DFT results

The (321) surface of alpha-CsCl [Pm-3m, #221] (a half-occupied layer of CsCl termination above CsCl, from the bulk band edges) was studied in r2SCAN+rVV10, where its E_vac − E_CBM equals 0.18 eV.

Within HSE06, the (11-20) surface of Ba(BF4)(PF6) [P-62m, #189] (4 F termination above 2 F, FP2 and 2 F, from the bulk band edges) is found to have an E_vac − E_CBM of 1.98 eV.

The (02-27) surface of barium scandium oxide Ba3Sc4O9 [R-3, #148] (Ba (out of Ba3Sc4O7) termination above O, Ba2Sc4O7 (out of Ba3Sc4O7) and O, from the bulk band edges) was studied in HSE06, where its E_vac − E_CBM equals -0.72 eV.

Within HSE06, the (101) surface of Mg2OS [Pmmn, #59] (S termination above MgO, from the bulk band edges) is found to have an E_vac − E_CBM of 2.23 eV.